- a-InGaZnO<sub>4</sub> (cooling rate 3 K/ps), In atom (bonded to 6 O at 2.09 to 2.31 Å), quenched structure 4, no defects: LAK on r2SCAN geometries (remark: such values missed their lab check, which had only other elements; a learned potential made the glass) quadrupole coupling constant C_Q of ¹¹⁵In 125 MHz